Calculated properties

With r2SCAN, we obtain for H_{i} in Ni2AlSi3 (space group Pn-3m, cubic) (remark: sensitive to the k-mesh) a binding energy for single-H insertion of -1.28 eV.
With r2SCAN, we obtain for H_{i} in γ′-Cu3Al a binding energy for single-H insertion of -0.67 eV, a partial atomic volume of a single added H atom of 2.9 Å³ and a ΔM_tot of the cell on adding one H atom of 0.00 μ_B.
Calculations on H_{i} in Ac2InAlO6 (space group R-3, rhombohedral) with r2SCAN yield a binding energy for single-H insertion of -3.05 eV, a partial atomic volume of a single added H atom of 4.8 Å³ and a ΔM_tot of the cell on adding one H atom of 1 μ_B.
Calculations on H_{i} in Ir24Zn13Si11 (space group P-3m1, trigonal) with r2SCAN yield a binding energy for single-H insertion of -1.06 eV, a partial atomic volume of a single added H atom of 6.6 Å³ and a ΔM_tot of the cell on adding one H atom of 0.00 μ_B.
With r2SCAN, we obtain for H_{i} in W4Co15 (space group P63/m, hexagonal) a binding energy for single-H insertion of -0.08 eV, a partial atomic volume of a single added H atom of 1.3 Å³, a ΔM_tot of the cell on adding one H atom of 0.03 μ_B and a decrease in total magnetic moment on adding one H atom of -0.03 μ_B.
Calculations on interstitial H in Na2CdTe2 (space group Cmc21) with r2SCAN+rVV10 yield a binding energy for single-H insertion of -1.76 eV, a partial atomic volume of a single added H atom of 1.0 Å³ and a ΔM_tot of the cell on adding one H atom of 1 μ_B.
Calculations on H_{i} in IrGe (space group Pnma, orthorhombic) with r2SCAN yield a binding energy for single-H insertion of -0.46 eV, a partial atomic volume of a single added H atom of 2.9 Å³ and a ΔM_tot of the cell on adding one H atom of 0.00 μ_B.
Calculations on H_{i} in hafnium silicon telluride (space group P4/nmm, tetragonal) with r2SCAN yield a binding energy for single-H insertion of -0.52 eV, a partial atomic volume of a single added H atom of 5.1 Å³ and a ΔM_tot of the cell on adding one H atom of 0.00 μ_B.
With r2SCAN, we obtain for interstitial H in C15 HfCo2 (space group Fd-3m) a binding energy for single-H insertion of -0.28 eV, a partial atomic volume of a single added H atom of 3.2 Å³, a ΔM_tot of the cell on adding one H atom of 0.49 μ_B and a decrease in total magnetic moment on adding one H atom of -0.49 μ_B.
With SCAN, we obtain for H_{i} in cubic magnesium germanide (remark: in a cell of 12 atoms, may include the filling of a band) a binding energy for single-H insertion of -1.35 eV.
With r2SCAN, we obtain for interstitial H in Sc2Zr2C3 (space group C2/m) a binding energy for single-H insertion of 1.33 eV, a partial atomic volume of a single added H atom of -1.5 Å³ and a ΔM_tot of the cell on adding one H atom of -0.81 μ_B.
With r2SCAN, we obtain for H_{i} in Li6MgTe4 (space group P42/nmc, tetragonal) a binding energy for single-H insertion of -1.87 eV, a partial atomic volume of a single added H atom of 5.4 Å³ and a ΔM_tot of the cell on adding one H atom of 1 μ_B.
Calculations on H_{i} in TaNiB2 (space group Cmcm, orthorhombic) with PBEsol yield a binding energy for single-H insertion of -1.01 eV, a partial atomic volume of a single added H atom of 2.5 Å³ and a ΔM_tot of the cell on adding one H atom of 0.00 μ_B.
With r2SCAN, we obtain for interstitial H in Mg2WMoN4 (space group Pbcm) a binding energy for single-H insertion of -2.82 eV, a partial atomic volume of a single added H atom of 4.2 Å³ and a ΔM_tot of the cell on adding one H atom of 1 μ_B.
With r2SCAN, we obtain for interstitial H in Zr2TiN4 (space group Fd-3m) (remark: may include the filling of a band) a binding energy for single-H insertion of -0.15 eV.
Calculations on H_{i} in G-phase Zr6Ni16Ge7 with r2SCAN (remark: in a cell of 29 atoms) yield a binding energy for single-H insertion of 0.76 eV and a partial atomic volume of a single added H atom of 0.3 Å³.
Calculations on H_{i} in Ti2Ir4CuGa (space group P4/mmm, tetragonal) with r2SCAN yield a binding energy for single-H insertion of -0.73 eV, a partial atomic volume of a single added H atom of 4.4 Å³ and a ΔM_tot of the cell on adding one H atom of 0.00 μ_B.
With r2SCAN, we obtain for H_{i} in CaLu2Rh2GeSi2 (space group Cmcm, orthorhombic) a binding energy for single-H insertion of 0.32 eV, a partial atomic volume of a single added H atom of 0.3 Å³ and a ΔM_tot of the cell on adding one H atom of 0.00 μ_B.
With r2SCAN, we obtain for H_{i} in HfCu4Si2 (space group P42/mnm, tetragonal) a binding energy for single-H insertion of -0.57 eV, a partial atomic volume of a single added H atom of 2.0 Å³ and a ΔM_tot of the cell on adding one H atom of 0.00 μ_B.
Calculations on interstitial H in Li2LuBiTe4 (space group P2/m) with r2SCAN+rVV10 yield a binding energy for single-H insertion of -1.46 eV, a partial atomic volume of a single added H atom of -0.4 Å³ and a ΔM_tot of the cell on adding one H atom of 0.00 μ_B.
Calculations on interstitial H in Fe2Ni3Al (space group Cmcm) with r2SCAN yield a binding energy for single-H insertion of -0.19 eV, a partial atomic volume of a single added H atom of 1.0 Å³, a ΔM_tot of the cell on adding one H atom of -1.02 μ_B and a decrease in total magnetic moment on adding one H atom of 1.02 μ_B.
Calculations on H_{i} in Ti2Co3Ni3 (space group Pmmm, orthorhombic) with r2SCAN yield a binding energy for single-H insertion of 0.06 eV, a partial atomic volume of a single added H atom of 0.8 Å³, a ΔM_tot of the cell on adding one H atom of -0.84 μ_B and a decrease in total magnetic moment on adding one H atom of 0.84 μ_B.
With r2SCAN, we obtain for H_{i} in PtCuBe4 (space group F-43m, cubic) a binding energy for single-H insertion of -0.82 eV, a partial atomic volume of a single added H atom of 3.1 Å³ and a ΔM_tot of the cell on adding one H atom of 0.00 μ_B.
Calculations on H_{i} in BeSiP2 (space group I-42d, tetragonal) with r2SCAN+rVV10 (remark: may include the filling of a band) yield a binding energy for single-H insertion of -1.93 eV.